Simulation summary

2-atom magnesium cluster supported on monolayer HfS2 in the 1T phase, unreacted with the surface | GGA-PBEsol (remark: the same calculation in r2SCAN+rVV10 missed its lab check) | relative energy of the upright or heaped isomer with respect to the flat-lying isomer 0.58 eV